Computed values

formula, symmetry, system, method, remark, formation energy [eV]
molybdenum indium arsenide Mo6InAs, Pm-3, "neutral H interstitial, 32-atom supercell, elemental reference states", PET-MAD-S 1.6 (machine-learned potential), -, 0.55
Ga4P3N, P-43m, "neutral F interstitial, 32-atom supercell, elemental reference states", PET-MAD-S 1.6 (machine-learned potential), -, -1.75
NbMoCN, P3m1, "neutral C vacancy, 36-atom cell, from the pure elements", revTPSS, doubtful: it includes the strain energy of another functional's geometry, 0.89
In3Ga4P5As2, Cm, "neutral vacant P site (site 3 of 5), 28-atom supercell, elemental reference states", r²SCAN, -, 2.95
β-aluminum hydride, -, "neutral vacant Al site, supercell size: 64 atoms, chemical potential limit: Al-rich", PET-OMat-S+D3(BJ) (machine-learned potential), -, 6.55
Au2Bi, Fd-3m, "neutral Au-on-Bi antisite, 24-atom cell, Bi-rich", PBE, doubtful, 0.96
tantalum tungsten silicide TaWSi4, Cmmm, "neutral Ta on the W site, 36-atom supercell, elemental reference states", r²SCAN, -, -0.27
zinc-blende InP, F-43m, "neutral Li interstitial, 32-atom cell, P-rich", PET-OMat-S (machine-learned potential), -, -0.65
TbAl4 intermetallic, Imma, "neutral vacant Al site (6-fold site), supercell size: 30 atoms, chemical potential limit: Al-rich", PET-OMat-S (machine-learned potential), -, 1.19
indium gallium oxide InGa3O6, Cm, "neutral vacant O site (site 1 of 6), 30-atom supercell, elemental reference states", MACE-MPA-0 (machine-learned potential), -, 4.55
SnSi5Ge6, Pmm2, "neutral interstitial Sn, 24-atom supercell, elemental reference states", MACE-MPA-0 (machine-learned potential), -, 2.85
RuNiAgAl2 intermetallic, I4mm, "neutral Al on the Ru site, 25-atom supercell, elemental reference states", PBE, -, -0.31
aluminum indium nitride AlIn3N4, P-43m, "neutral vacant N site, 32-atom supercell, elemental reference states", SevenNet-0+D3(BJ) (machine-learned potential), -, 2.02
Sn2GeSiO8, C2/m, "neutral Ge on the Sn site, 36-atom supercell, elemental reference states", SevenNet-0 (machine-learned potential), -, 0.07
LaYAl2O6, R32, "neutral O vacancy (5-fold site), 40-atom cell, from the pure elements", MACE-MPA-0 (machine-learned potential), -, 6.45
orthorhombic magnesium silicon nitride, -, "neutral vacant N site (site 2 of 2), 32-atom supercell, elemental reference states", r²SCAN, doubtful: it includes the strain energy of another functional's geometry, 5.89